{"formula": "trirutile Ta₂VO₆", "xc": "r2SCAN+rVV10", "mass density [g cm⁻³]": 8.21}
{"formula": "triclinic VP₂O₇", "sg": "No. 2", "xc": "PBE", "mass density [g cm⁻³]": 3.89, "energy relative to the most stable decomposition products [meV atom⁻¹]": 252, "E_coh [eV per atom]": 5.37}
{"formula": "tetragonal ZnGaAlTe₄", "sg": "No. 82", "xc": "r2SCAN+rVV10", "mass density [g cm⁻³]": 5.28, "energy relative to the most stable decomposition products [meV atom⁻¹]": 1, "E_coh [eV per atom]": 3.14}
{"formula": "orthorhombic Cr₅O₁₂", "sg": "No. 60", "xc": "r2SCAN+U", "mass density [g cm⁻³]": 3.71, "energy relative to the most stable decomposition products [meV atom⁻¹]": 15}
{"formula": "monoclinic Cs₂MnP₂O₇", "sg": "No. 8", "xc": "r2SCAN+U", "mass density [g cm⁻³]": 3.40, "energy relative to the most stable decomposition products [meV atom⁻¹]": 36, "expt.": "Cs2MnP2O7 (Pnma): density = 3.775 g/cm³ (calculated from X-ray cell)"}
{"formula": "PtTh2NCl", "sg": "P-3m1", "xc": "r2SCAN+rVV10", "mass density [g cm⁻³]": 9.71, "energy relative to the most stable decomposition products [meV atom⁻¹]": 355, "E_coh [eV per atom]": 6.65, "density of states at the Fermi energy [per eV per atom]": 0.38}
{"formula": "trigonal SrMn₂Sb₂", "sg": "No. 164", "xc": "r2SCAN", "mass density [g cm⁻³]": 5.18, "E_coh [eV per atom]": 3.35}
{"formula": "Li2Be5H12", "sg": "I-4", "xc": "PBE", "mass density [g cm⁻³]": 0.72, "E_coh [eV per atom]": 2.70}
{"formula": "hexagonal Ba₃Al₄Ge₄", "sg": "No. 187", "xc": "r2SCAN", "mass density [g cm⁻³]": 4.01, "energy relative to the most stable decomposition products [meV atom⁻¹]": 156, "E_coh [eV per atom]": 3.66, "density of states at the Fermi energy [per eV per atom]": 0.43}
{"formula": "tetragonal Rb₂MnV₂O₇", "sg": "No. 136", "xc": "r2SCAN+U", "mass density [g cm⁻³]": 3.35, "energy relative to the most stable decomposition products [meV atom⁻¹]": -13}
{"formula": "cubic RbNiCrF₆", "sg": "No. 216", "xc": "r2SCAN", "mass density [g cm⁻³]": 4.18, "E_coh [eV per atom]": 4.38}
{"formula": "cubic CaMn₇O₁₂", "sg": "No. 204", "xc": "r2SCAN+U", "mass density [g cm⁻³]": 5.08, "energy relative to the most stable decomposition products [meV atom⁻¹]": -2, "density of states at the Fermi energy [per eV per atom]": 0.12}
{"formula": "tetragonal Ta₂Nb₄OsAu₂", "sg": "No. 139", "xc": "r2SCAN", "mass density [g cm⁻³]": 13.89, "energy relative to the most stable decomposition products [meV atom⁻¹]": 229, "E_coh [eV per atom]": 6.33, "density of states at the Fermi energy [per eV per atom]": 1.09}
{"formula": "monoclinic Mn₃O₄F", "sg": "No. 15", "xc": "r2SCAN+U", "mass density [g cm⁻³]": 4.64, "energy relative to the most stable decomposition products [meV atom⁻¹]": 37}
{"formula": "Fe3RuRh2", "sg": "P-3m1", "xc": "r2SCAN", "mass density [g cm⁻³]": 9.76, "energy relative to the most stable decomposition products [meV atom⁻¹]": 24, "E_coh [eV per atom]": 5.35, "density of states at the Fermi energy [per eV per atom]": 0.23}
{"formula": "Ni2Ru3Be4P", "sg": "R-3m", "xc": "r2SCAN", "mass density [g cm⁻³]": 7.84, "energy relative to the most stable decomposition products [meV atom⁻¹]": 111, "E_coh [eV per atom]": 5.05, "density of states at the Fermi energy [per eV per atom]": 0.36}